Computed values

Q: What does CCSD(T)//ωB97X-D3(BJ) give for the WH₅ + H channel of gas-phase WH₆ dissociation (remark: not checked against measurements)?
A: The BDE at 0 K is 2.76 eV.

Task: estimate the CCSD(T)//ωB97X-D3(BJ) result for the W(O)H + O channel of gas-phase WO₂H dissociation (remark: not checked against measurements; some of this molecule's thresholds have a large triples correction).
Answer: BDE at 0 K 7.38 eV

Q: What does r2SCAN-D4//ωB97X-D3(BJ) give for the unimolecular gas-phase decomposition of W(CF₃)Cl₅ to WCl₅ + CF₃ (remark: not checked against measurements)?
A: The BDE at 0 K is 1.00 eV.

Task: estimate the CCSD(T)//ωB97X-D3(BJ) result for the gas-phase dissociation AlHBr → AlH + Br (remark: not checked against measurements).
Answer: BDE at 0 K 2.91 eV

Q: What does ωB97M-V//ωB97X-D3(BJ) give for the gas-phase dissociation MoEtCl4 → MoEtCl3 + Cl (remark: not checked against measurements)?
A: The BDE at 0 K is 2.06 eV.

Task: estimate the B2GP-PLYP-D3(BJ)//ωB97X-D3(BJ) result for the gas-phase dissociation Al(OMe) → Al + OCH3 (remark: not checked against measurements).
Answer: BDE at 0 K 5.05 eV

Task: estimate the B2GP-PLYP-D3(BJ)//ωB97X-D3(BJ) result for the gas-phase dissociation nHexNH2 → CH3CH2CH2CH2CH2 + CH2NH2 (parent molecule: hexylamine) (remark: not checked against measurements).
Answer: BDE at 0 K 3.36 eV

Q: What does CCSD(T)//ωB97X-D3(BJ) give for the unimolecular gas-phase decomposition of B(OH)₂ to B(OH) + OH (remark: not checked against measurements)?
A: The BDE at 0 K is 4.09 eV.